DFT results

* MnO$_{4}$W (space group Cmcm, #63): r²SCAN+rVV10 (remark: not the ground state) largest local spin magnetic moment μ$_{spin}$ 4.306 μ_B [experiment: MnO4W (P2/c): ordered moment 4.42 μB (for Mn)]
* MnPt$_{2}$Se$_{6}$ (space group C2/m, #12), 2D form, 1 layer thick: DFT (r2SCAN) largest local spin magnetic moment μ$_{spin}$ 3.344 μ_B
* CoCsK$_{2}$O$_{2}$ (space group I4/mmm, #139): DFT (r2SCAN) largest local spin magnetic moment μ$_{spin}$ 1.754 μ_B
* Ba$_{3}$Fe$_{2}$O$_{9}$Zr (space group P-3m1, #164), point defect S$_{\mathrm{O}}$ (next to 2 Fe), 3.7% S doping: GAM (remark: doubtful: the cells may differ in a second way, such as a distortion that only some of them made, so their differences needn't come from the stated change) largest local spin magnetic moment μ$_{spin}$ 3.561 μ_B